DFT results

r2SCAN with HSE06's shift predicts that glassy Ga–Ge–Te (19 at.% Ga, 24 at.% Ge and 57 at.% Te) (remark: a learned potential made the glass) has a refractive index n at λ = 1550 nm of 3.974.

r2SCAN with HSE06's shift predicts that glassy Ge–Te–Se (30 at.% Ge, 34 at.% Te and 36 at.% Se) (remark: a learned potential made the glass) has a refractive index n at λ = 1550 nm of 3.214.

r2SCAN with HSE06's shift gives glassy Ag–Se (5 at.% Ag and 95 at.% Se) (remark: a learned potential made the glass) a refractive index n at λ = 1550 nm of 3.052.

r2SCAN with HSE06's shift predicts that glassy Ge–As–Te–Se (20 at.% Ge, 7 at.% As, 44 at.% Te and 29 at.% Se) (remark: a learned potential made the glass) has a refractive index n at λ = 1550 nm of 3.288.

r2SCAN with HSE06's shift gives amorphous Si32Ge29Se39 (remark: a learned potential made the glass) a refractive index n at λ = 1550 nm of 3.229.

r2SCAN with HSE06's shift gives glassy Ge–Sb–Se–S (29 at.% Ge, 12 at.% Sb, 37 at.% Se and 22 at.% S) (remark: a learned potential made the glass) a refractive index n at λ = 1550 nm of 2.863.

r2SCAN with HSE06's shift gives glassy Sn–Ge–Se (13 at.% Sn, 49 at.% Ge and 38 at.% Se) (remark: a learned potential made the glass) a refractive index n at λ = 1550 nm of 4.321.

r2SCAN with HSE06's shift predicts that glassy Ge–As–Te–Se (11 at.% Ge, 6 at.% As, 9 at.% Te and 74 at.% Se) (remark: a learned potential made the glass) has a refractive index n at λ = 1550 nm of 2.752.

r2SCAN with HSE06's shift gives glassy Ge–Sb–Se (38 at.% Ge, 25 at.% Sb and 37 at.% Se) (remark: a learned potential made the glass) a refractive index n at λ = 1550 nm of 4.532.

r2SCAN with HSE06's shift gives glassy Ag–Te (12 at.% Ag and 88 at.% Te) (remark: a learned potential made the glass) a refractive index n at λ = 1550 nm of 5.402.

r2SCAN with HSE06's shift gives amorphous Sb24As21Ge16Se39 (remark: a learned potential made the glass) a refractive index n at λ = 1550 nm of 3.647.

r2SCAN with HSE06's shift gives glassy Ge–As–Se (35 at.% Ge, 30 at.% As and 35 at.% Se) (remark: a learned potential made the glass) a refractive index n at λ = 1550 nm of 3.500.

r2SCAN with HSE06's shift predicts that glassy Ge–Si–Te (12 at.% Ge, 31 at.% Si and 57 at.% Te) (remark: a learned potential made the glass) has a refractive index n at λ = 1550 nm of 3.209.

r2SCAN with HSE06's shift predicts that amorphous Ge20As17Si15S48 (remark: a learned potential made the glass) has a refractive index n at λ = 1550 nm of 2.561.

r2SCAN with HSE06's shift predicts that amorphous As16S84 (remark: a learned potential made the glass) has a refractive index n at λ = 1550 nm of 2.173.

r2SCAN with HSE06's shift gives amorphous Ge24Sn14Te62 (remark: a learned potential made the glass) a refractive index n at λ = 1550 nm of 4.647.

r2SCAN with HSE06's shift gives glassy Ge–Sb–Te (17 at.% Ge, 49 at.% Sb and 34 at.% Te) (remark: a learned potential made the glass) a refractive index n at λ = 1550 nm of 5.577.

r2SCAN with HSE06's shift predicts that glassy As–P–Se (16 at.% As, 5 at.% P and 79 at.% Se) (remark: a learned potential made the glass) has a refractive index n at λ = 1550 nm of 2.744.

r2SCAN with HSE06's shift gives amorphous As20Sb11Te69 (remark: a learned potential made the glass) a refractive index n at λ = 1550 nm of 4.820.

r2SCAN with HSE06's shift gives glassy Ge–As–Te–S (30 at.% Ge, 7 at.% As, 28 at.% Te and 35 at.% S) (remark: a learned potential made the glass) a refractive index n at λ = 1550 nm of 2.948.

r2SCAN with HSE06's shift gives amorphous Sb20Ge19S45Te16 (remark: a learned potential made the glass) a refractive index n at λ = 1550 nm of 2.862.

r2SCAN with HSE06's shift gives glassy Ge–As–Se (14 at.% Ge, 17 at.% As and 69 at.% Se) (remark: a learned potential made the glass) a refractive index n at λ = 1550 nm of 2.580.

r2SCAN with HSE06's shift predicts that glassy Ge–Si–Sb–Se (20 at.% Ge, 16 at.% Si, 7 at.% Sb and 57 at.% Se) (remark: a learned potential made the glass) has a refractive index n at λ = 1550 nm of 2.752.

r2SCAN with HSE06's shift gives glassy Ge–Te–Se (30 at.% Ge, 43 at.% Te and 27 at.% Se) (remark: a learned potential made the glass) a refractive index n at λ = 1550 nm of 3.730.